Simulation summary

crystal; case; method; remark; result
gas-phase oxygen transfer Cu(acac) + N2O → CuO(acac) + N2; acac: acetylacetonate; PW6B95-D3(BJ)//ωB97X-D3(BJ); "the same calculation in ωB97M-V missed its lab check on activation energies; a far lower saddle may exist"; H(TS) − H(separated reactants) at 298 K for triplet step 1 of 2 118.4 kJ/mol
the gas-phase protolysis PtH(CH3)(cod) + H2 → PtH2(cod) + CH4; cod: 1,5-cyclooctadiene; PW6B95-D3(BJ)//ωB97X-D3(BJ); the same calculation in ωB97M-V missed its lab check on activation energies; 298 K enthalpy of the transition structure for elementary step 1 of 2 on the singlet PES relative to infinitely separated reactants 92.7 kJ/mol
gas-phase ligand exchange Rh(acac)(cod) + AlI3 → Rh(cod)I + Al(acac)I2; acac: acetylacetonate, cod: 1,5-cyclooctadiene; PW6B95-D3(BJ)//ωB97X-D3(BJ); "not checked against measurements; a far lower saddle may exist"; 298 K enthalpy of the transition structure for elementary step 1 of 2 on the singlet PES relative to infinitely separated reactants -49.0 kJ/mol
exchange reaction Ir(CH₃)₃F₃(g) + Al(CH₃)₃(g) → Ir(CH₃)₄F₂(g) + Al(CH₃)₂F(g); -; PBE0-D3(BJ)//ωB97X-D3(BJ); "not checked against measurements; part of the path wasn't followed, so the barrier may be higher; strong spin-orbit coupling is left out"; transition-state enthalpy at 298 K (relative to the separated reactants, doublet path) -67.8 kJ/mol
gas-phase ligand exchange Rh(EtCp)(CO)2 + Al(CH3)3 → Rh(CH3)(CO)2 + Al(EtCp)(CH3)2; -; PBE0-D3(BJ)//ωB97X-D3(BJ); "not checked against measurements; one step's saddle wasn't found in DFT"; 298 K enthalpy of the transition structure for elementary step 1 of 2 on the singlet PES relative to infinitely separated reactants 79.5 kJ/mol
gas-phase metathesis reaction Mo(N(CH₃)₂)4 + Si₂H₆ ⟶ MoH(N(CH₃)₂)3 + CH₃N(CH₃)SiH₂SiH₃; -; ωB97M-V//ωB97X-D3(BJ); not checked against measurements; H(TS) − H(separated reactants) at 298 K for triplet step 1 of 2 43.0 kJ/mol
gas-phase oxygen atom transfer (OAT) reaction of RuH₂(PF₃)₃ with N₂O forming RuH₂(O)(PF₃)₃ and N₂; -; ωB97M-V//ωB97X-D3(BJ); "this method missed its lab check on activation energies; a far lower saddle may exist"; H(TS) − H(separated reactants) at 298 K for triplet step 1 of 2 172.9 kJ/mol
exchange reaction RhCl(CO)₂(g) + SiF₄(g) → RhF(CO)₂(g) + SiClF₃(g); -; PBE0-D3(BJ)//ωB97X-D3(BJ); not checked against measurements; 298 K enthalpy of the transition structure for elementary step 1 of 2 on the singlet PES relative to infinitely separated reactants -2.6 kJ/mol